Simulation summary

* Na₂LaBiSe₄ (P2/m): HSE06 avg. NN distance at the La site (6 neighbors) 3.003 angstrom
* Sr2LaSbO6 (C2/m): HSE06 avg. NN distance at the La site (6 neighbors) 2.369 angstrom
* Na₂LaScSeS₃ (Pm): r²SCAN avg. NN distance at the La site (6 neighbors) 2.875 angstrom